DFT results

* amorphous InGaZnO4, Ga atom (neighbours O at 1.91, 1.93, 1.96 and 2.17 Å; H at 1.67 Å; nearest metal Ga at 3.10 Å; 1.67 Å from the defect) at an O vacancy holding one H (charge +1; as H on metal; the missing O was bonded to 1 In, 1 Ga and 1 Zn; nearest metals Ga at 2.0 Å, In at 2.3 Å, Zn at 2.5 Å, Ga at 2.8 Å and Ga at 3.2 Å): LAK on r²SCAN geometries (remark: such values missed their lab check; a learned potential made the glass) nuclear quadrupole coupling constant C_Q of ⁷¹Ga -21.6 MHz, EFG asymmetry parameter η 0.24